Simulation summary

gas-phase dissociative electron attachment e⁻ + GeH3(OiPr) → GeH2(OiPr) + H⁻; CCSD(T)//ωB97X-D3(BJ) (remark: not checked against measurements); thermochemical threshold energy at 0 K 2.81 eV
In-Ga-Zn oxide (amorphous, 2:1:1 metal atomic ratio), O atom (bonded to 2 In, 1 Ga and 1 Zn; 3.13 Å from the defect) at an O vacancy holding two H (charge 0; as two H on metals; the missing O was bonded to 1 In, 1 Ga and 1 Zn; nearest metals Zn at 1.5 Å, Ga at 2.0 Å, In at 2.2 Å, Ga at 2.8 Å and Zn at 3.7 Å); LAK on r2SCAN geometries (remark: such values missed their lab check; a learned potential made the glass); quadrupole coupling C_Q of ¹⁷O 2.46 MHz
anatase TiO₂ co-doped with 1 Y and 1 Ta on Ti sites per 8 formula units, fully optimized lattice, most stable atomic arrangement found; HSE06 on r2SCAN+rVV10 geometries (remark: the same calculation in r2SCAN+rVV10 missed its lab check; these methods wrongly put other TiO2 phases below rutile); energy relative to the rutile phase -100.0 meV per formula unit
gaseous InF3(C2H4)⁻, doublet, anion of: (ethylene)trifluoroindium; ωB97X-D3(BJ); Hirshfeld charge on the In atom 0.61 e; Hirshfeld charge on each F atom -0.44 e; Hirshfeld charge on the ethylene ligand -0.29 e; Hirshfeld spin population on the In atom 0.11; Hirshfeld spin population on each F atom 0.01; Hirshfeld spin population on the ethylene ligand 0.86